r²SCAN+rVV10 run on AuNb2Te4 in P3m1 finished: worst-axis resistivity scaling figure of merit ρ_0 × λ = 54.9 ×10⁻¹⁶ Ω m²
r2SCAN run on SnRh2Ba in P63/mmc finished: CIELAB lightness L* = 74, CIE 1976 a* coordinate = 2, CIE b* = 1, chroma C* = 2
r2SCAN run on MoGaInO6 in P42nm finished: 5s orbital population per In atom (occupied states) = 0.5, occupied In 5s band centre relative to the VBM = -5.38 eV, 5p orbital population per In atom (occupied states) = 0.6, occupied In 5p band centre relative to the VBM = -3.75 eV, 4s orbital population per Ga atom (occupied states) = 0.5, occupied Ga 4s band centre relative to the VBM = -6.22 eV
r2SCAN run on InMg3Ca2 in R-3m finished: optical absorption per unit volume of a small spherical particle in water between 400 and 700 nm = 29 μm²/μm³, optical absorption per unit volume of a small spherical particle in water between 700 and 1350 nm = 3.8 μm²/μm³
r2SCAN run on PdSe2 in Pa-3 finished: ε′(633 nm) = 2.4, imaginary part of the relative permittivity at 633 nm = 10
r²SCAN shifted to the HSE06 gap run on Pt3TlO4 in Fm-3m finished: RI (long-wavelength limit) = 3.08, electronic dielectric constant = 9.47, real refractive index (589 nm) = 3.59, direct absorption onset at α = 1 μm⁻¹ = 2.39 eV, computed energy difference ΔE (absorption onset minus band gap) = 0.00 eV, direct absorption onset at α = 10 μm⁻¹ = 2.64 eV
r²SCAN+rVV10 run on C10H18N2O5 in P21 finished: mean atoms-in-molecules (AIM) basin volume for C = 7.2 Å3, mean atoms-in-molecules (AIM) basin volume for H = 5.4 Å3, mean atoms-in-molecules (AIM) basin volume for O = 16.5 Å3, mean atoms-in-molecules (AIM) basin volume for N = 12.7 Å3
r2SCAN run on GdCrON in Pca21 finished: minimum chromium–nitrogen bond distance d_min = 1.98 Å, minimum chromium–oxygen bond distance d_min = 2.05 Å, minimum gadolinium–oxygen bond distance d_min = 2.28 Å